Simulation summary

According to r2SCAN meta-GGA, RaHf4S8 (#160) has a magnetization M of 0.0 μ_B/atom.
At the r2SCAN meta-GGA level, LaAsS (#62) shows a cell volume per atom of 24 Å^3/atom.
At the r2SCAN meta-GGA level, K3BN2 (#167) shows a crystal density of 2.26 g/cm³, a formation energy with respect to competing phases of -51 meV per atom and a cohesive energy of 3.61 eV atom⁻¹.
According to rev-vdW-DF2, (NO2)H2F2(HF2) (#12) has a magnetization M of 0.0 μ_B/atom.
At the optB86b-vdW level, Bi2InAlSe6 (#156) shows a heat of formation of -0.5 eV atom⁻¹.
At the r2SCAN meta-GGA level, Ti3Mo2Zn (#164) shows a cell volume per atom of 16 Å^3/atom.
According to r2SCAN meta-GGA, Li5Zr2N4 (P-3m1) has a cell volume per atom of 9 Å^3/atom.
At the r2SCAN+rVV10 level, GeF3 (R-3) shows a magnetization M of 0.0 μ_B/atom.